Computed values

We ran r2SCAN+rVV10 on a free-standing (101) slab of polar orthorhombic (Pca21) Hf0.5Zr0.5O2 with 12 cation layers (c-axis polarization, alternating hafnium and zirconium planes, uptake of 3 H2O per face, negative face gaining 1 H⁺ from the positive face, both per 37 Å² cell) (remark: not checked against measurements) and found that its average M–O_2c bond length on the positive polar face is 2.01 Å, its avg. Bader charge of O (CN = 2, +P surface) is -1.28 e, its average M–O_3c bond length on the positive polar face is 2.12 Å, its avg. Bader charge of O (CN = 3, +P surface) is -1.32 e, its average cation–OH bond length for 1-fold coordinated OH on the positive polar surface is 2.11 Å and its Bader charge averaged over OH species bonded to 1 cation at the surface with positive bound charge is -0.70 e.